Simulation summary

DFT-HSE06 run on 4H-SiC [P63mc], interstitial Ag, in its lowest form at each charge (remark: not checked against measurements) finished: lowest principal value of the elastic dipole (positive if it expands the crystal) (charge +1, Fermi level at the valence band top) = 21.9 eV, middle principal value of the elastic dipole (positive if it expands the crystal) (charge +1, Fermi level at the valence band top) = 29.2 eV, highest principal value of the elastic dipole (positive if it expands the crystal) (charge +1, Fermi level at the valence band top) = 29.2 eV
r2SCAN-D4//ωB97X-D3(BJ) run on gas-phase electron-impact dissociative ionization e + RuF2(OH) → RuF(OH)⁺ + F + 2e (remark: not checked against measurements; a ground state's spin is unsure) finished: thermochemical threshold energy at 0 K = 13.08 eV
DFT-r2SCAN run on low-density a-InGaZnO4 (ρ = 5.24 g/cm³), O atom (bonded to 2 In and 1 Ga; 2.79 Å from the defect) at an O vacancy holding two H (charge +2; as one H on metal and a hydroxyl; the missing O was bonded to 2 Ga and 2 Zn; nearest metals Ga at 1.8 Å, Ga at 1.9 Å, Zn at 2.6 Å, Zn at 3.4 Å and Zn at 3.6 Å) (remark: not checked against measurements; a learned potential made the glass; includes a lasting rearrangement of the glass; without the cell's charged background, about 0.2 eV higher per unit of positive charge; with the core hole its sign may differ) finished: initial-state O 1s binding-energy shift (relative to its element's mean in the defect-free film) = 0.13 eV, initial-state O 1s binding-energy shift (relative to the same atom without the defect) = 0.16 eV
HISS run on gallium nitride, W interstitial defect (W(i)), net spin 2 μB at charge +2 and 1 μB at charge +1, in a metastable form at charge +2 (remark: the carrier changes its orbital on the way; such barriers missed their lab check, and real ones can be far lower) finished: Marcus capture barrier (electron capture at charge +2) = 0.02 eV
optB88-vdW//r2SCAN+rVV10 run on wz-CoO(0001) with 5.7 bridging OH nm⁻², as a model of the native oxide on cobalt, pyridine adsorbed, 1.40 nm² cell (remark: not checked against measurements; includes a rearrangement of the surface; this method nearly closes the oxide's gap) finished: molecular adsorption energy (negative if bound) = -1.20 eV
transition-state theory on HSE06-D3(BJ)//r2SCAN+rVV10 run on amorphous Si3N4 film surface with NH2 and NH site densities of 4.3 and 4.3 nm⁻², respectively, reaction N-H* + SiH3Cl → N-SiH3* + HCl, 1.16 nm² cell, gas at 10 Pa (remark: not checked against measurements; its edge-sharing tetrahedra may be unusually reactive; one patch of a glass that a learned potential made; the adsorbed by-product has given its proton to another atom; the slab has a lower form) finished: Arrhenius activation energy of desorption of the gaseous product (250 °C) = 1.02 eV, log10 of the rate constant of desorption of the gaseous product in s⁻¹ (250 °C) = 6.6
PBEsol ΔSCF on r2SCAN+rVV10 geometries run on NiAl(110) (clean surface), C atom (bonded to 3 H and O; one of 4 alike) of intact adsorbed Ti(OMe)4, coverage 1.08 per nm² (remark: not checked against measurements) finished: core-level C 1s binding-energy shift (relative to C bonded to 3 H and O in gaseous Ti(OMe)4, after adding the adsorbate-free surface's work function) = -0.80 eV
scalar-relativistic r2SCAN run on phosphorus–zinc neutral-atom pair in isolation, lowest electronic state found, classical scattering by the repulsive part of the potential, by centre-of-mass energy (remark: not checked against measurements) finished: momentum-transfer cross section (at 100 eV) = 3.02 Å², momentum-transfer cross section (at 300 eV) = 1.79 Å², momentum-transfer cross section (at 1000 eV) = 0.931 Å², momentum-transfer cross section (at 3000 eV) = 0.435 Å²
r2SCAN-D4/SMD//B3LYP-D4 run on the aqueous reaction HBr + Zr(OH)3(OZr(OH)3) → ZrBr(OH)3 + Zr(OH)4, undissociated molecules at 1 mol/L in pure water, no explicit solvent (remark: checked against only a few measurements) finished: Gibbs energy of reaction at 25 °C = -36.6 kJ/mol
a collision-limit estimate on CCSD(T)//PBE0-D3(BJ) run on the gas-phase reaction BF3(NMe3) → BF3 + NMe3 (remark: not checked against measurements) finished: log10 of an upper bound on the high-pressure rate constant in s⁻¹ (200 °C) = 5.3, log10 of an upper bound on the high-pressure rate constant in s⁻¹ (300 °C) = 7.7, log10 of an upper bound on the high-pressure rate constant in s⁻¹ (400 °C) = 9.3
r2SCAN-D4/SMD//B3LYP-D4 with no outer waters run on the aqueous equilibrium [MoO2F(OH)(H2O)2] + HF ⇌ [MoO2F2(H2O)2] + H2O (remark: not checked against measurements, and ωB97M-V/SMD's mean absolute error on binding constants is 8.1 log units) finished: log10 of the equilibrium constant at 25 °C = 5.7
rev-vdW-DF2 run on the reaction cyclo[C(CH(CH3)2)CHCH2C(CH3)CHCH]* → cymene* + H* on Ru(10-11), cymene: p-cymene (remark: the saddle is mainly another motion than the bond's breaking) finished: C-H distance in the transition state (breaking bond) = 1.12 Å, magnitude of the transition state's imaginary frequency (rigid slab) = 152 cm-1, net Bader charge on the adsorbate in the transition state = -0.36 e, zero-point correction to the forward barrier = -0.01 eV
r2SCAN+rVV10 run on (001)-oriented SrNbO3/P4mm-PbZr0.5Ti0.5O3/SrNbO3 heterostructure with SrO-terminated electrodes under short-circuit boundary conditions, 17 cation planes thick, ending in (Zr,Ti)O2, ordered alloy, cubic perovskite SrNbO3 strained to fit the film, abrupt single-domain model, at the interface that the polarization points toward (remark: not checked against measurements) finished: areal density of contacts from the film's Ti to the electrode's O = 3.1 per nm², shortest length of contacts from the film's Ti to the electrode's O = 1.92 Å, mean length of contacts from the film's Ti to the electrode's O = 1.92 Å, areal density of contacts from the film's Zr to the electrode's O = 3.1 per nm², shortest length of contacts from the film's Zr to the electrode's O = 2.05 Å, mean length of contacts from the film's Zr to the electrode's O = 2.05 Å
HSE06 + one-dimensional multiphonon theory run on silicon, Sn–vacancy pair (V(Si)–Sn(Si)), net spin 1 μB at charge +1 and 2 μB at charge 0 (remark: it has rearranged away from the named sites; the spin is unsure; from an extrapolated curve; other routes probably dominate; such values missed their lab check badly, and real capture can be far faster) finished: direct multiphonon capture cross-section at 300 K (hole capture at charge 0) = 3.1e-18 cm², direct multiphonon capture cross-section at 150 K (hole capture at charge 0) = 9.7e-19 cm², direct multiphonon capture cross-section at 450 K (hole capture at charge 0) = 8.5e-18 cm², direct multiphonon capture coefficient at 300 K (hole capture at charge 0) = 4.9e-11 cm³/s, activation energy of the capture cross-section near 300 K (hole capture at charge 0) = 0.06 eV
ωB97X-D3(BJ) run on gaseous AlCl(NEt2)⁺, singlet, cation of: chloro(diethylamido)aluminium finished: zero-point energy = 3.844 eV
HISS run on monoclinic HfO2 [P21/c], Cu on Hf's site, net spin 2 μB at charge -1 and 1 μB at charge -2, in a metastable form at charge -1 (remark: the host also self-traps holes; such barriers missed their lab check, and real ones can be far lower) finished: Marcus capture barrier (hole capture at charge -2) = 0.02 eV
r2SCAN-D4//ωB97X-D3(BJ) run on gas-phase ligand exchange between TaI5 and Si2H6 to form TaHI4 and SiH3SiH2I (remark: not checked against measurements) finished: activation enthalpy at 298 K (from separated reactants, singlet path) = 64.9 kJ/mol
DFT-r2SCAN run on aluminum nitride, N self-interstitial complexed with Ge substituting for Al (N(i)–Ge(Al)), charge 0, atom: Al with 5 N at 1.91 to 2.03 Å, 2.0 Å from the defect finished: Bader charge of Al (ground state) = 2.44 e, change in the Bader charge of Al (from the perfect crystal) = 0.03 e
RPBE ΔSCF on r2SCAN+rVV10 geometries run on clean (010)-oriented NiSi surface (Pnma convention, b shorter than a and c), surface Ni atom (bonded to 5 Si, and to W of the adsorbate; 0.1 Å below the adsorbate-free surface's top heavy atom) beside reacted WCl6 (split into Cl4W (on Ni and Si) and 2 × Cl (on Si)), coverage 0.89 per nm² (remark: its lab check passed, but had no case like this; the thin slab distorts; the surface is metastable, as it has a lower form; its calibration, in a metal, may not carry over; other products may be lower) finished: core-level Ni 2p3/2 binding energy (from the Fermi level, calibrated to one measured line) = 853.19 eV
transition-state theory on rev-vdW-DF2//r2SCAN+rVV10 run on bare W(110), tricarbonyl(cycloheptatriene)molybdenum adsorbed on a full inhibitor layer of 3-hexyne (bound by hexyne → C6H9* + ½ H2; 3.4 per nm²), less one molecule per cell,, 1.48 nm² cell, gas at 10 Pa (remark: not checked against measurements; it binds more strongly between the inhibitors; with estimated vibrations) finished: log10 of the equilibrium fractional coverage by the intact molecule, ignoring reactions (250 °C) = -10.4
RPBE on r2SCAN+rVV10 geometries run on one Cr atom on free-standing monolayer 1H-MoS2 with two neighbouring empty S columns (remark: not checked against measurements; assumes that the spin changes freely) finished: barrier to pass through the sheet from where it lands = 1.80 eV
ωB97M-V//ωB97X-D3(BJ) run on gas-phase ion-pair formation e⁻ + W(NtBu)(NMe2)2 → W(NtBu)(NMe2)⁺ + NMe2⁻ + e⁻ (remark: not checked against measurements; a ground state's spin is unsure; spin-contaminated) finished: thermochemical threshold energy at 0 K = 9.76 eV
r2SCAN on r2SCAN+rVV10 geometries run on hydroxylated alpha-phase Al2O3 (0001) with 15.3 × 10¹⁴ bridging OH groups per cm², O atom (in a molecule with no bond to the surface; bonded to C; accepting 2 H bonds from O) of intact adsorbed acetylacetone (enol), coverage 0.73 per nm² finished: Bader charge of O (ground state) = -1.21 e
r2SCAN+rVV10 run on monoclinic (P21/c) ZrO2 with B on 6.25% of the cation sites and compensating vacancies on 1.56% of the O sites, stress-free, one quasi-random Zr30B2O63 cell finished: density = 5.571 g/cm³, effective polar phonon frequency = 358 cm-1
B2GP-PLYP-D3(BJ)//ωB97X-D3(BJ) run on BF(OH2) → B(OH2) + F (gas phase) (remark: not checked against measurements; the neutral has a lower form) finished: bond dissociation energy at 0 K = 7.58 eV
DFT-r2SCAN run on TiN(001)/a-SiO2/TiN(001) (+1.7 O/nm²), Ti atom (bonded to 5 N at 2.02 to 2.12 Å; 2.2 Å into the electrode from the electrode's outer plane) in a stack (remark: one small model of the interface) finished: Bader charge of Ti (ground state) = 1.73 e
r2SCAN on r2SCAN+rVV10 geometries run on Si in place of Hf at the head-to-tail 90° domain wall on (011) in polar orthorhombic (Pca21) HfO2, a twin that exchanges b and c, by the operation (a,c,b), charge 0, defect at (0, 0, 0) of the non-polar parent's cell, one defect per 74 Å² of wall, wall moving with oxygen staying in its cation tetrahedron (remark: not checked against measurements) finished: barrier for the same area of wall without the defect = 0.064 eV
RPBE ΔSCF on r2SCAN+rVV10 geometries run on bare CoSi2(111), ending in a Si-Co-Si trilayer, surface Co atom (bonded to 7 Si, and to Cl of the adsorbate; 0.5 Å below the adsorbate-free surface's top heavy atom) beside adsorbed atomic Cl, coverage 0.91 per nm² (remark: its lab check passed, but had no case like this) finished: core-level Co 2p3/2 binding-energy shift (relative to the substrate's own line) = -0.33 eV
optB88-vdW//rev-vdW-DF2 run on Rh2Si(011) slab [Pnma], outer planes as cut: Rh2/Rh2/Rh2/Si2 at depths of 0.0/0.4/1.3/1.4 Å, axes: 5.5 × 3.9 × 7.4 Å (remark: not checked against measurements) finished: surface energy (at mid-range chemical potentials) = 2.62 J/m²
harmonic transition-state theory on optB88-vdW//rev-vdW-DF2 run on elementary step *AlH(Me-amd) → *AlH + *Me-amd on the Al/Sc termination of Al3Sc(111), Me-amd: N,N'-dimethylacetamidinate (remark: the same calculation in rev-vdW-DF2 missed its lab check on barriers; DFT didn't follow the whole path) finished: log10 of the forward rate constant in s⁻¹ (200 °C) = 5.3, log10 of the forward rate constant in s⁻¹ (300 °C) = 6.3, log10 of the forward rate constant in s⁻¹ (400 °C) = 7.1, log10 of the backward rate constant in s⁻¹ (300 °C, per site at unit coverages) = 9.5
rev-vdW-DF2 run on PtS2 monolayer on a polar single-layer CuInP2S6 substrate, √3×√3 on 1×1 cells, rotated by 30°, the polar layer strained to fit, the polar layer's dipole away from PtS2, which lies on its side without the Cu (remark: not checked against measurements) finished: valence band offset (PtS2's edge minus the polar layer's) = 0.243 eV, valence band edge of PtS2 relative to the vacuum below the polar layer = -5.805 eV, conduction band offset (PtS2's edge minus the polar layer's) = 0.287 eV, conduction band edge of PtS2 relative to the vacuum below the polar layer = -4.178 eV
HSE06 + Boltzmann transport with a constant mean free path run on delta-AuSn [P63/mmc], r2SCAN structure (remark: the same calculation in r2SCAN missed its lab check) finished: ordinary weak-field Hall coefficient at 295 K (negative if electron-like) (field along a) = -1.20 ×10⁻¹⁰ m³/C, ordinary weak-field Hall coefficient at 295 K (negative if electron-like) (field along c) = -2.02 ×10⁻¹⁰ m³/C, ordinary weak-field Hall coefficient at 295 K (negative if electron-like) (averaged over directions) = -1.47 ×10⁻¹⁰ m³/C